Compound; Symmetry; Case; Functional; Remark; Result
BeGe3N3F5; P-31m; (0001) surface; r2SCAN+rVV10; -; "VBM depth below vacuum (semi-local functional) 10.79 eV; electron affinity χ from a semilocal functional 9.76 eV"
orthorhombic Rb2ZnSnO4; Pca21, #29; -; r²SCAN; -; total magnetic moment per atom 0.00 Bohr magnetons per atom
tetragonal CaCdBe2F8; I-4, #82; ion: Mn2+, site: Ca; r2SCAN+U, scaled to measurement; -; r²SCAN+U emission energy E_em of Mn²⁺ 2.57 eV
monoclinic MgZn5O6; C2, #5; -; HSE06; -; calculated bandgap energy 2.80 eV
rhombohedral Na2ScInS4; R-3m, #166; -; HSE06; -; calculated bandgap energy 2.87 eV
monoclinic Li6TlSn8Br24; C2, #5; -; HSEsol; -; mean atomic volume 31.6 A^3/atom
hexagonal CsTi24Ta6Ga9C18O6; P-62m, #189; -; r²SCAN; -; "average surface energy γ_avg of the Wulff particle 0.63 J/m²; fraction of the Wulff shape covered by the predominant {hkl} family 76 %; Wulff shape flatness 5.82; elongation of the Wulff shape 1; equilibrium crystal shape (ECS) sphericity Ψ 0.56; energy of formation of a 5 nm nanocrystal -1.091 eV/atom"
cubic pyrochlore Y2Ge2O7 (110) surface; -; -; r²SCAN; may be polar; surface formation energy 1.67 J/m²